Calculations on AuIr2Zn3 (space group P4/mmm, No. 123) with WC yield an average DOS within approximately ±0.2 eV of the Fermi level of 0.283 states/eV per atom. Calculations on NOZr3 (space group R-3, No. 148) with SOGGA yield an average DOS within approximately ±0.2 eV of the Fermi level of 0.486 states/eV per atom. With TM, we obtain for Ge4TaV (space group C2/m, No. 12) (at 20 GPa) (remark: doubtful: the cell isn't fully relaxed) an average DOS within approximately ±0.2 eV of the Fermi level of 0.301 states/eV per atom. Calculations on PdPtTiY (space group F-43m, No. 216) with MS2 yield an average DOS within approximately ±0.2 eV of the Fermi level of 1.077 states/eV per atom and an avg. Fermi velocity vF of 3.369 10⁵ m/s. Calculations on CGeSi6 (space group P-42m, No. 111) (on the lattice of SnSi6C) with vdW-DF2 yield an average DOS within approximately ±0.2 eV of the Fermi level of 0.040 states/eV per atom. Calculations on ScRhIr2 (space group P4/mmm) with PBEsol yield an average DOS within approximately ±0.2 eV of the Fermi level of 0.971 states/eV per atom, an avg. Fermi velocity vF of 4.126 10⁵ m/s, a Hill-averaged shear modulus GH of 122.2 GPa, a Hill Young's modulus EH of 315.5 GPa, an elastic modulus C11 of 356.0 GPa and an elastic modulus C12 of 207.3 GPa. Calculations on LaAuF6 (space group Fm-3m) with HSE06 yield an average DOS within approximately ±0.2 eV of the Fermi level of 0.808 states/eV per atom. With r2SCAN, we obtain for Al3PdTi2 (space group R-3m, No. 166) an average DOS within approximately ±0.2 eV of the Fermi level of 0.483 states/eV per atom, a spin polarisation of the electronic states near the Fermi level of -9.81 % and a maximum site-projected spin moment of 0.988 μB.